## orthorhombic NbWB (space group Cmcm, orthorhombic)
r2SCAN+SOC results
cell volume per atom: 12.9 Å^3/atom